Calculated properties

Calculations on Zn2BeO3 (space group Imm2) with r²SCAN yield an average energy of the polar longitudinal-optic modes of 81 meV.